First-principles data

According to r²SCAN, amorphous silicon magnesium oxynitride (Si$_{0.66}$Mg$_{0.34}$O$_{1.187}$N$_{0.315}$) (remark: a learned potential made the glass) has a static relative permittivity of 7.152. At the r²SCAN+rVV10 level, amorphous Sb22Ge8Te70 (remark: a learned potential made the glass) shows a ρ of 5.750 g/cm³, a Young's modulus E of 20.640 GPa, an average coordination number of 2.593, an average bond distance of 2.844 Å and an E$_{form}$ of 0.035 eV atom⁻¹. At the r²SCAN+rVV10 level, amorphous Ge$_{0.6}$Ta$_{0.4}$O$_{2.2}$ (remark: a learned potential made the glass) shows a ρ of 5.36 g/cm³. According to r²SCAN with HSE06's shift, amorphous aluminum magnesium boron oxynitride (Al$_{0.68}$Mg$_{0.23}$B$_{0.09}$O$_{1.206}$N$_{0.119}$) (remark: a learned potential made the glass) has a computed Tauc-plot optical bandgap of 4.996 eV and a refractive index at 633 nm of 1.683. According to r²SCAN+rVV10, amorphous Si18Te82 (remark: a learned potential made the glass; this method failed its lab check; its conductivities tend to be low) has a κ$_{AF}$(300 K) of 0.125 W/m·K and a thermal diffusivity α at 300 K of 0.114 mm²/s. According to r²SCAN+rVV10, amorphous Ge31Se69 (remark: a learned potential made the glass; this method failed its lab check; its conductivities tend to be low) has a k$_{AF}$ (T = 100 K) of 0.132 W/m·K, a k$_{AF}$ (T = 150 K) of 0.143 W/m·K, a k$_{AF}$ (T = 200 K) of 0.148 W/m·K, a k$_{AF}$ (T = 250 K) of 0.151 W/m·K, a k$_{AF}$ (T = 400 K) of 0.154 W/m·K and a k$_{AF}$ (T = 500 K) of 0.155 W/m·K. According to r²SCAN+rVV10, amorphous Te$_{0.73}$Ge$_{0.27}$ (remark: a learned potential made the glass) has a c$_{v}$ (harmonic, 500 K) of 0.219 J g⁻¹ K⁻¹ and a c$_{v}$ (harmonic, 600 K) of 0.219 J g⁻¹ K⁻¹. At the r²SCAN+rVV10 level, amorphous Zr50Hf25Y25 oxide (remark: a learned potential made the glass) shows an electronic dielectric constant of 4.46 and a static relative permittivity of 22.0. At the r²SCAN+rVV10 level, amorphous S$_{0.71}$Si$_{0.29}$ (remark: a learned potential made the glass; this method failed its lab check; its conductivities tend to be low) shows a k$_{AF}$ (T = 100 K) of 0.163 W/m·K, a k$_{AF}$ (T = 150 K) of 0.192 W/m·K, a k$_{AF}$ (T = 200 K) of 0.211 W/m·K, a k$_{AF}$ (T = 250 K) of 0.224 W/m·K, a k$_{AF}$ (T = 400 K) of 0.243 W/m·K and a k$_{AF}$ (T = 500 K) of 0.248 W/m·K. According to r²SCAN+rVV10, amorphous Ge$_{0.27}$Sb$_{0.25}$S$_{0.24}$Se$_{0.24}$ (remark: a learned potential made the glass; its conductivities tend to be high) has a glass-limit thermal conductivity at 300 K from Cahill's formula of 0.34 W/m·K, a Cahill minimum lattice thermal conductivity κ$_{min}$ at high temperature of 0.34 W/m·K, a longitudinal wave velocity of 2.69 km s⁻¹ and a v$_{T}$ of 1.52 km s⁻¹. According to r²SCAN with HSE06's shift, amorphous zinc tin oxide (Sn/(Zn+Sn) = 0.39) (remark: a learned potential made the glass) has a refractive index at 633 nm of 2.073. At the r²SCAN+rVV10 level, amorphous Ge$_{0.42}$Se$_{0.31}$As$_{0.27}$ (remark: a learned potential made the glass; this method failed its lab check; its conductivities tend to be low) shows a k$_{AF}$ (T = 600 K) of 0.211 W/m·K.